DFT results

- clean TiN(100), reaction Ru(EtCp)2 → C14H17Ru* + H* (by C-H scission, on the surface's metal atoms; Ru(EtCp)2 = bis(ethylcyclopentadienyl)ruthenium) at a full inhibitor layer of p-toluidine (bound by toluidine → C7H8N* + ½ H2; 5.6 per nm²), 1.78 nm² cell, gas at 10 Pa: transition-state theory on optB88-vdW//r2SCAN+rVV10 (remark: not checked against measurements; a surface atom is drawn up, over an unknown barrier; from a constrained structure, not a true saddle; its electronic state is in doubt; with estimated vibrations) Arrhenius Ea of the reaction from the adsorbed state at 250 °C 7.12 eV, log10(k/s⁻¹) from the adsorbed state at 250 °C -55.1, log10 of the probability of reaction per gas-surface collision at 250 °C -67.2
- HfO₂ (amorphous, 6.7 surface F per nm²), reaction Ru(tmm)(CO)3 → Ru(tmm)(CO)2* + CO (Ru(tmm)(CO)3 = tricarbonyl(trimethylenemethane)ruthenium), 1.19 nm² cell, gas at 10 Pa: transition-state theory on optB88-vdW//r2SCAN+rVV10 (remark: r2SCAN+rVV10 missed its lab check on sticking probabilities; one patch of a glass that a learned potential made; the slab has a lower form) Arrhenius Ea of the reaction from the adsorbed state at 250 °C 1.64 eV, log10(k/s⁻¹) from the adsorbed state at 250 °C -3.0, log kb (base 10, backward reaction, s⁻¹) at 250 °C 12.2, log10 of the probability of reaction per gas-surface collision at 250 °C -11.3
- clean Cu(111) surface, reaction C4H3S* + H2O → thiophene + OH* at a full inhibitor layer of thiophene (bound by thiophene → C4H3S* + ½ H2; 4.7 per nm²), 1.48 nm² cell, gas at 10 Pa: transition-state theory on rev-vdW-DF2//r2SCAN+rVV10 (remark: r2SCAN+rVV10 missed its lab check on layers' densities and losses; a higher saddle may lie on the way; includes a rearrangement of the surface; other bonds change too; the reference surface relaxed to a lower form; the surface rearranged as it relaxed) Arrhenius Ea of the reaction from the adsorbed state at 250 °C 0.80 eV, log10(k/s⁻¹) from the adsorbed state at 250 °C 3.4
- clean W(110) surface, reaction Ta(NtBu)(NMe2)3 → C10H26N4Ta* + H* (by C-H scission; Ta(NtBu)(NMe2)3 = (tert-butylimido)tris(dimethylamido)tantalum) at a full inhibitor layer of aniline (bound by aniline → C6H6N* + ½ H2; 2.7 per nm²), 1.48 nm² cell, gas at 10 Pa: transition-state theory on r2SCAN+rVV10 (remark: not checked against measurements; an unconfirmed saddle; the inhibitors move aside, over an unknown barrier; with estimated vibrations) Arrhenius Ea of the reaction from the adsorbed state at 250 °C 0.99 eV, base-10 logarithm of the Arrhenius A factor for reaction from the adsorbed precursor state in s⁻¹ at 250 °C 9.1, log10(k/s⁻¹) from the adsorbed state at 250 °C -0.4, log10 of the probability of reaction per gas-surface collision at 250 °C -11.4
- amorphous SiO₂ film surface with an areal OH density of 4.1/nm², reaction C2F3O2* + H2 → CF3COOH + H* at a full inhibitor layer of CF3COOH (bound by CF3COOH + OH* → C2O2F3* + H2O; 3.4 per nm²), 1.45 nm² cell, gas at 10 Pa: transition-state theory on r2SCAN+rVV10 (remark: this method missed its lab check on layers' densities and losses; one patch of a glass that a learned potential made; the slab has a lower form) Arrhenius Ea of the reaction from the adsorbed state at 250 °C 1.86 eV, base-10 logarithm of the Arrhenius A factor for reaction from the adsorbed precursor state in s⁻¹ at 250 °C 9.5, log10(k/s⁻¹) from the adsorbed state at 250 °C -8.4, log kb (base 10, backward reaction, s⁻¹) at 250 °C 1.0, Arrhenius activation energy for desorption of the gaseous product at 250 °C 0.44 eV, log10 of the product desorption prefactor in s⁻¹ (250 °C) 17.1
- amorphous Al2O3 with 7.2 OH per nm², reaction O-H* + GaCl3 → O-GaCl2* + HCl at a full inhibitor layer of aniline (bound by aniline + OH* → C6H6N* + H2O; 4.5 per nm²), less one molecule per cell,, 1.11 nm² cell, gas at 10 Pa: transition-state theory on optB88-vdW//r2SCAN+rVV10 (remark: not checked against measurements; one patch of a glass that a learned potential made; the slab has a lower form; with estimated vibrations) Arrhenius Ea of the reaction from the adsorbed state at 250 °C 0.96 eV, log10(k/s⁻¹) from the adsorbed state at 250 °C 3.8, log kb (base 10, backward reaction, s⁻¹) at 250 °C 8.5, Arrhenius activation energy for desorption of the gaseous product at 250 °C 0.37 eV, log10 of the desorption rate constant of the gaseous product in s⁻¹ at 250 °C 11.4, log10 of the probability of reaction per gas-surface collision at 250 °C -2.4
- clean Ru(0001) surface, reaction CoCp2 → C10H9Co* + H* (by C-H scission; CoCp2 = bis(cyclopentadienyl)cobalt) at a full inhibitor layer of (dimethylamino)trimethylsilane (bound by SiMe3(NMe2) → SiC5H14N* + ½ H2; 1.9 per nm²), 1.57 nm² cell, gas at 10 Pa: transition-state theory on optB88-vdW//r2SCAN+rVV10 (remark: not checked against measurements; an unconfirmed saddle; the inhibitors move aside, over an unknown barrier; with estimated vibrations) Arrhenius Ea of the reaction from the adsorbed state at 250 °C 0.45 eV, log10(k/s⁻¹) from the adsorbed state at 250 °C 7.4, log kb (base 10, backward reaction, s⁻¹) at 250 °C 6.1, log10 of the probability of reaction per gas-surface collision at 250 °C -3.0